DFT results

formula	system	theory	remark	O 1s binding energy (referenced to the vacuum level of the adsorbate-free surface, calibrated to one measured line) [eV]	ΔEB(O 1s) relative to the substrate line [eV]
hydroxylated monoclinic HfO2(001), with 7.6 bridging OH per nm²	surface O atom (bonded to 2 Hf, and to B of the adsorbate; 0.2 Å below the adsorbate-free surface's top heavy atom) beside reacted B2H6 (rearranged), coverage 0.95 per nm²	PBEsol ΔSCF on r²SCAN+rVV10 geometries	its lab check passed, but had no case like this; other products may be lower	536.22	0.81